crystal	symmetry	case	theory	remark	calculated widest DOS gap near the Fermi level EF [eV]	expt.
SnS2	Fd-3m	Au substituting for Sn, 12.5% Au	HSE06	doubtful	0.728	undoped SnS2 (berndtite, P-3m1): band gap = 2.1 eV